DFT results

| formula | case | functional | ionization potential (IP) [eV] |
|---|---|---|---|
| PbSe | atomically thin sheet, +1.2% in-plane biaxial strain | r2SCAN | 4.76 |